DFT results

GaSb (gallium(III) antimonide) (+4.5% biaxial strain in the (001) plane) was studied in MACE-MPA-0 (machine-learned potential), where its E_strain equals 22.70 meV atom⁻¹ and its mean in-plane stress σ_∥ (positive = tensile) equals 2.619 GPa.
Within PBE, TaVO5 (Pm, No. 6) (at 20 GPa) is found to have a ρ of 6.856 g/cm³, a mean nearest-neighbour distance of 1.811 Å, a shortest center-to-vertex distance in the V coordination polyhedron of 1.689 Å, a longest V bond length in the first coordination shell of 1.689 Å and a relative change in volume ΔV/V_0 of -16.94 %.
Ca3Y3Sn2 (Pmmm, No. 47) was studied in PET-OMat-S (machine-learned potential), where its enthalpy of formation equals -0.4 eV per atom.
Within PBEsol, ordered Sn0.5Si0.5SSe (C2, No. 5) (+1.5% biaxial strain in the (001) plane) is found to have an E_strain of 1.321 meV atom⁻¹ and a mean in-plane stress σ_∥ (positive = tensile) of 0.530 GPa.